r2SCAN+rVV10 run on calcite-type indium borate finished: enthalpy of formation = -2.3 eV atom⁻¹
r²SCAN run on TiTa2 [No. 139] finished: enthalpy of formation = 0.1 eV atom⁻¹
HSE run on AgPtPS2 [No. 14] finished: enthalpy of formation = -0.5 eV atom⁻¹
r²SCAN run on Pd3CuGa4 [No. 146] finished: enthalpy of formation = -0.5 eV atom⁻¹
r2SCAN+U+rVV10 run on LiMg3VO5 [No. 8] finished: enthalpy of formation = -2.8 eV atom⁻¹
r2SCAN+rVV10 run on BiMg2O2(AsO4) [Cmcm] finished: enthalpy of formation = -2.1 eV atom⁻¹
r2SCANh run on ordered Mg0.875Cd0.0625Zn0.0625O [No. 123] finished: enthalpy of formation = -2.8 eV atom⁻¹
r2SCAN+rVV10 run on Ge2SiS6 [No. 15] finished: enthalpy of formation = -0.5 eV atom⁻¹
rev-vdW-DF2 run on NbSe5 [No. 12] finished: enthalpy of formation = -0.4 eV atom⁻¹
r2SCAN+U run on FeIn(BO3)2 [No. 148] finished: enthalpy of formation = -2.3 eV atom⁻¹
r2SCAN+rVV10 run on BiScTeO6 [No. 163] finished: enthalpy of formation = -2.0 eV atom⁻¹
r²SCAN run on Cr3MnGa2 [No. 99] finished: enthalpy of formation = -0.1 eV atom⁻¹
r²SCAN run on NbGeAs [No. 129] finished: enthalpy of formation = -0.5 eV atom⁻¹
r²SCAN run on K4Sn2Si3O12 [R-3c] finished: enthalpy of formation = -2.4 eV atom⁻¹
r²SCAN run on Cu2CN2 [No. 139] finished: enthalpy of formation = 0.4 eV atom⁻¹
r2SCAN+rVV10 run on Mo3N2 [No. 71] finished: enthalpy of formation = -0.4 eV atom⁻¹
r²SCAN run on TiP [P63/mmc] finished: enthalpy of formation = -1.3 eV atom⁻¹ [expt.: formation enthalpy = -283 kJ/mol, or -1.47 eV/atom (hexagonal, 298 K)]
r²SCAN run on Cr5Si [No. 65] finished: enthalpy of formation = -0.1 eV atom⁻¹
r2SCAN+rVV10 run on LaSbS3 [No. 14] finished: enthalpy of formation = -1.4 eV atom⁻¹
r2SCAN+U run on HoY3Fe4Ge8O28 [No. 1] finished: enthalpy of formation = -2.4 eV atom⁻¹
r²SCAN run on Ti7Sn3O20 [Cmmm] finished: enthalpy of formation = -2.9 eV atom⁻¹
r2SCAN+rVV10 run on thulium carbodiimide [No. 12] finished: enthalpy of formation = -1.0 eV atom⁻¹
HSE06+D3 run on Sc3BO6 [No. 62] finished: enthalpy of formation = -3.5 eV atom⁻¹
r²SCAN run on Hf3Nb2Ga3 [No. 193] finished: enthalpy of formation = -0.5 eV atom⁻¹
r2SCAN+rVV10 run on BaIn2Bi [No. 63] finished: enthalpy of formation = -0.6 eV atom⁻¹
r²SCAN run on CaP2O6 [P21/c] finished: enthalpy of formation = -2.7 eV atom⁻¹ [expt.: CaP2O6 (amorphous): formation enthalpy = -2.828 eV/atom (298 K, glassy)]
r2SCAN+U run on Ca15Cu16FeO32 [No. 139] finished: enthalpy of formation = -2.0 eV atom⁻¹
r²SCAN run on Ti2TcSi6 [No. 21] finished: enthalpy of formation = -0.5 eV atom⁻¹
r2SCAN+rVV10 run on InSnSe [No. 166] finished: enthalpy of formation = -0.4 eV atom⁻¹
r²SCAN run on TiRh8 [No. 139] finished: enthalpy of formation = -0.3 eV atom⁻¹
HSE run on stranskiite (CuZn2(AsO4)2) finished: enthalpy of formation = -1.3 eV atom⁻¹
r2SCAN+rVV10 run on Sc3TaN4 [No. 65] finished: enthalpy of formation = -2.1 eV atom⁻¹